AlCo3MoTa3 (P-6m2) by vdW-DF3-opt1 -> volume 14.3 Å³/atom
CoGdPbSi2 (Aem2), at p = 7.5 GPa by HSE06 -> magnetic moment 1.40 μB/atom
Hg2Pb5Se2Te5 (R3m) by LDA (remark: doubtful: the gap is so narrow that the bands may be crossed or inverted) -> theoretical smallest direct gap 0.414 eV
Ba6O8Zr (Fm-3m) by WC -> bulk modulus 84 GPa
BaCaNH (P63mc) by HSE06 -> theoretical smallest direct gap 2.785 eV, median energy of the optical transitions 5.689 eV
Pt2Se5TeTi (Cm) by rev-vdW-DF2 -> volume 23.2 Å³/atom
Ti3Co7 (C2/m), at 2.5 GPa by PBEsol -> volume 11.1 Å³/atom
C20H10Cl8O4 (P-1) by rVV10 -> formation energy -0.30 eV/atom
PbAg2C2O6 (P-3) by mBEEF (remark: doubtful) -> hole mass (harmonic mean over directions) 4.806 m_e
ordered ZnP0.5As1.5 (Cmc21) by PET-OMAD-S (machine-learned potential) -> shear modulus (Hill average) 31.25 GPa, Young's modulus (Hill average) 81.15 GPa, Poisson's ratio (Hill average) 0.298, longitudinal speed of sound in a polycrystal 4.662 km/s, transverse speed of sound in a polycrystal 2.500 km/s, elastic Debye temperature 299.4 K
C2CuRb (P42/mmc) by WC (remark: doubtful: it includes the strain energy of another functional's geometry) -> formation energy 0.35 eV/atom
Na3NbSe2Te2 (Fmm2) by TM (remark: doubtful: it includes the strain energy of another functional's geometry) -> formation energy -0.80 eV/atom
stannous oxalate (SnC2O4) (C2/c) by rev-vdW-DF2 -> volume 13.5 Å³/atom
NbIrCuAl5 (P3m1) by r2SCAN -> density 6.466 g/cm³, mean distance to the nearest neighbour 2.518 Å, lattice constant a 4.142 Å, lattice constant c 8.359 Å, mean distance from the Nb site to its 14 nearest neighbours 2.957 Å
C6H17SbN2O5 (P-1) by rVV10 -> shear modulus (Hill average) 6.28 GPa, Young's modulus (Hill average) 16.60 GPa, Poisson's ratio (Hill average) 0.322
Cl5HSi2 (P21/c) by HSE06+D3 -> theoretical smallest direct gap 6.191 eV
Co2Cr2Fe3 (Cm) by r2SCAN (remark: doubtful: it relaxed to a cell whose proportions differ from the given one's by over 8%) -> volume 11.3 Å³/atom
B4Cr3 (Immm) by r2SCAN -> longest distance from Cr to its first shell of neighbours 2.328 Å
CaGe2S3 (I4/mmm), with the lattice vectors of CaSn2S3 by r2SCAN -> hole mass (harmonic mean over directions) 0.196 m_e
C2Cl3N (P21/c), at 1.5 GPa by r2SCAN+D3(BJ)+SOC -> hole mass (harmonic mean over directions) 2.782 m_e
CaP2SrZn (Cmc21) by PBEsol -> electron effective mass 0.32 m_e
Ir3NiGa2 (P-3m1) by PET-OMat-S (machine-learned potential) -> elastic constant C44 85.09 GPa, Poisson's ratio (Hill average) 0.321, longitudinal speed of sound in a polycrystal 4.757 km/s, transverse speed of sound in a polycrystal 2.442 km/s, elastic Debye temperature 340.0 K
Fe5Si (P-62m) by PET-OMat-S (machine-learned potential) -> bulk modulus 115 GPa
Sb2V3W3 (R32) by r2SCAN -> density 12.54 g/cm³, mean distance to the nearest neighbour 2.564 Å, lattice constant a 7.093 Å, lattice constant c 8.643 Å, mean distance from the W site to its 14 nearest neighbours 2.910 Å
AuIn3N4Sr4 (I4mm), (001) plane strained biaxially by +0.75% by HSE06 -> density of states within about 0.4 eV of the Fermi level 0.199 states/eV per atom
Co2CrGe (P4/mmm) by MS-B86bl -> magnetic moment 1.00 μB/atom
CuCrO2 (P63/mmc), -1.5% biaxial strain in the (0001) plane by MACE-MPA-0 (machine-learned potential) -> energy relative to the unstrained cell 4.021 meV/atom, mean in-plane stress, positive in tension -3.870 GPa
FeCo2Ni2 (R3m), +1.5% biaxial strain in the (0001) plane by PBEsol -> magnetic moment 1.41 μB/atom
Bi2NaO12RbTi4 (Amm2) by SevenNet-0 (machine-learned potential) -> volume 14.1 Å³/atom
AsCu3Se4 (Amm2) by PET-MAD-S 1.6 (machine-learned potential) -> volume 21.7 Å³/atom
Mg3GaN3 (P63/mmc) by r2SCAN -> electron effective mass 0.19 m_e
NaSSeY (R3m), shear strain of +4.5% between the [0001] and [1-100] directions by LDA -> onset of strong absorption (10 per μm) 2.769 eV, reflectance at 589 nm 24.01 %, refractive index at 589 nm 2.922, extinction coefficient at 589 nm 0.000, refractive index at 193 nm 2.056, extinction coefficient at 193 nm 2.062